Calculated properties

La₄GeP₂ [I-42d, #122] by r2SCAN, from the optical spectrum -> plasma frequency of the conduction electrons 2.09 eV
Mg₅As₃O₁₂F [P6₃/m, #176] by HSE06 -> calculated direct band gap 5.75 eV